At the r2SCAN ΔSCF on r2SCAN+rVV10 geometries level, a surface Zr atom (bonded to 6 O, and to Cl of the adsorbate; 1.3 Å below the adsorbate-free surface's top heavy atom) beside intact adsorbed AlMe2Cl on pristine monoclinic ZrO₂(-111) (0.75 nm⁻² coverage) (remark: its lab check passed, but had no case like this; its calibration, in a metal, may not carry over; less sure for a transition metal in a compound) shows a Zr 3d5/2 binding energy (referenced to the vacuum level of the adsorbate-free surface, calibrated to one measured line) of 186.82 eV.